First-principles data

1. CdO3Zn2 in P3m1, #156, Mg_Zn defect (site 3 of 4), on 1 of 12 sublattice sites: HSE06@PBE computed maximum gap around the Fermi energy 1.534 eV, computed ε(lowest unoccupied) − ε(highest occupied) 1.534 eV
2. HfS2Se2Ti in Pm, #6: PBEsol (remark: doubtful: it includes the strain energy of another functional's geometry) formation energy -1.40 eV/atom
3. CeFeCoGe2 in I-4m2, (100) surface, 6.0 Å film: PBE (remark: doubtful: it includes the strain energy of another functional's geometry) surface energy 1.73 J/m²
4. NiZnAl4 in I422, (100) surface, 9.1 Å film: r2SCAN surface energy 1.19 J/m²
5. Ir2Se3 in Pbcn, #60: LDA (remark: doubtful: it includes the strain energy of another functional's geometry) formation energy -0.28 eV/atom
6. ordered Ge0.5Si0.5O2(110) in C222_1, #20, 10.2 Å thick: vdW-DF-cx (remark: doubtful: it includes the strain energy of another functional's geometry) surface energy 1.08 J/m²
7. PbS, thin film exposing the (110) face, ca. 8 Å thick, outermost lead exchanged for tin: rev-vdW-DF2 computed bandgap 1.14 eV
8. AsMg2Na2Sb in Pmma, #51, Ge_Sb defect, on 1 of 4 sublattice sites: r2SCAN (remark: doubtful: it includes the strain energy of another functional's geometry) substitution energy E_sub 1.77 eV
9. Cs2HF in R-3m: PBEsol+D3(BJ) (remark: doubtful: it includes the strain energy of another functional's geometry) formation energy -1.49 eV/atom
10. Al2B3InN6 in Cm, #8: MACE-MPA-0 (machine-learned potential) (remark: doubtful: the cell and its end members may not have kept one structure) ΔE_mix vs. Cm InAl5N6 and Cm InB5N6 263.3 meV atom⁻¹
11. CoMn2NiP2(010) in P2_1/m, #11, 5.1 Å thick: PBEsol mean distance to the closest neighbouring atom 2.218 Å, distance between the top and bottom atomic planes of the slab 3.594 Å, shortest interatomic contact 2.111 Å
12. ordered GaP0.5Sb0.5 in Pmc2_1, #26: MACE-MPA-0+D3(BJ) (machine-learned potential) elastic-constant Debye temperature TD 310.5 K
13. BiNaS2 in Fdd2, #43: revTPSS (remark: doubtful: it includes the strain energy of another functional's geometry) formation energy -0.79 eV/atom
14. tiemannite (HgSe), (110) face, 6.5 Å thick: LDA (remark: doubtful: it includes the strain energy of another functional's geometry) surface energy 0.32 J/m²
15. chromatite (CaCrO4), (110) face, 10.4 Å thick: WC (remark: doubtful) valence band maximum below the vacuum level 7.25 eV
16. Ge2Ru2Th(100) in I4/mmm, #139, 4.2 Å thick: r2SCAN mean distance to the closest neighbouring atom 2.512 Å, distance between the top and bottom atomic planes of the slab 3.154 Å, shortest interatomic contact 2.499 Å